detailed balance with unit sticking on optB88-vdW//rev-vdW-DF2 run on cyclopentadiene adsorbed on Al/Ir-terminated IrAl(110) (remark: the same calculation in rev-vdW-DF2 missed its lab check on binding energies) finished: lg(k_des/s⁻¹) at T = 200 °C = -0.6, lg(k_des/s⁻¹) at T = 300 °C = 2.7, lg(k_des/s⁻¹) at T = 400 °C = 5.0
transition-state theory on HSE06-D3(BJ)//r2SCAN+rVV10 run on non-crystalline Al2O3 with 7.2 surface OH groups per square nanometer, Mo(CO)6 adsorbed on a full inhibitor layer of 1-octanethiol (bound by OctSH + OH* → C8H17S* + H2O; 4.5 per nm²), less one molecule per cell,, at a gas pressure of 10 Pa, in a 1.11 nm² simulation cell (remark: not checked against measurements; one patch of a glass that a learned potential made; the slab has a lower form; with estimated vibrations) finished: common logarithm of the fraction of sites occupied by the intact molecule at equilibrium at 250 °C, disregarding reactions = -8.5
HSE06-D3(BJ)//r2SCAN+rVV10 run on hydroxylated α-cristobalite SiO2(101) with 4.9 single silanols per nm², reaction O-Hf(OMe)3* + H2O + H2O → O-Hf(OH)(OMe)2* + MeOH + H2O (co-reactant's ligand exchange; following O-H* + Hf(OMe)4 → O-Hf(OMe)3* + MeOH; the grafted Hf is bonded to one O and one OH of the surface), 1.63 nm² supercell (remark: r2SCAN+rVV10 missed its lab check on barriers; a lower path may exist) finished: activation barrier relative to the adsorbed state = 0.58 eV, transition-state energy relative to the separated reactants = -1.11 eV, activation energy of the reverse reaction starting from the adsorbed products = 0.24 eV, energetic span δE, max(E_j − E_i) with state j after state i, desorption included = 1.72 eV
r2SCAN+rVV10 run on RuCp2 adsorbed on TiN(111), with a full layer of O in the places of the next N, and H on one O in three, adsorbed without dissociation, 1.08/nm² (remark: an idealized termination) finished: d_min(Ru_ads···H_surf), nonbonded = 2.69 Å, largest Δr(Ru–C) upon adsorption = 0.015 Å
ωB97M-V/SMD//B3LYP-D4 run on conversion of H2O2 and GeH2(GeH3)2 to H2O and GeH(OH)(GeH3)2 in an aqueous medium, non-ionized species at 1 mol·L⁻¹ in pure water, solvent not modeled explicitly (remark: checked against only a few measurements) finished: Gibbs free energy of reaction at 25 °C = -351.1 kJ/mol, electronic energy change of the reaction = -367.5 kJ/mol
optB88-vdW//rev-vdW-DF2 run on dissociation of adsorbed CH3CH(CH)NC(CH3)O into adsorbed CH3CH(C)NC(CH3)O and H on Co(0001) (remark: not checked against measurements) finished: reaction energy for separately adsorbed reactants and products = -0.09 eV
unimolecular rate theory on CCSD(T)//PBE0-D3(BJ) run on gaseous MoF5, 10 Pa diluted in 100 Pa N2 (remark: the same calculation in ωB97M-V missed its lab check on main-group rates; faster routes may be missing) finished: log10 of the upper limit to the total single-step unimolecular decomposition rate in s⁻¹ at 100 °C = -38.9, log10 of the upper limit to the total single-step unimolecular decomposition rate in s⁻¹ at 200 °C = -25.3, log10 of the upper limit to the total single-step unimolecular decomposition rate in s⁻¹ at 300 °C = -17.9, log10 of the upper limit to the total single-step unimolecular decomposition rate in s⁻¹ at 400 °C = -12.8
DFT-r2SCAN run on NiSi (nickel monosilicide) (Pnma), MnP structure with b < a < c, under (100) biaxial tension, equal in-plane strains, zero out-of-plane normal stress finished: lowest phonon frequency at 6% biaxial strain (small-supercell wavevectors, translational modes excluded, negative if imaginary) = 2.29 THz
r2SCAN+rVV10 run on PH3 on fluorinated m-HfO2(-111), surface F density 18.3 × 10¹⁴ cm⁻², adsorbed without dissociation, 0.76/nm² (remark: not checked against measurements; the surface is metastable, as it has a lower form; a bond of the surface opens) finished: electronic adsorption energy ΔE_ads, exothermic negative = -0.68 eV
DFT-PBEsol run on Si(100)-(2×1), with one NH2 and one H on each dimer, and every NH2 on the same side of the row, band of the wag of NH2 bonded to Hf and Si (one mode per cell) at the reacting site after the step N-H* + HfCl4 → N-HfCl3* + HCl, 1.2 nm² cell (remark: the product may have lower forms) finished: harmonic frequency = 898 cm^-1
rev-vdW-DF2//r2SCAN+rVV10 run on amorphous Si3N4 with 4.3×10¹⁴ cm⁻² NH2 and 4.3×10¹⁴ cm⁻² NH, reaction [C6H5S]* + MoCl5 → Cl* + [C6H5S]MoCl4 at a full inhibitor layer of benzenethiol (bound by PhSH + NH2* → C6H5S* + NH3; 3.4 per nm²), less one molecule per cell,, surface cell area 1.16 nm² (remark: not checked against measurements; from a constrained structure, not a true saddle; its edge-sharing tetrahedra may be unusually reactive; one patch of a glass that a learned potential made; the slab has a lower form) finished: transition-state energy relative to the separated reactants = 0.99 eV, activation energy from the adsorbed state = 2.11 eV
DFT-r2SCAN run on C15 Laves phase BaPd2 (Fd-3m), r2SCAN structure finished: ρλ at constant λ = 57.3 ×10⁻¹⁶ Ω m²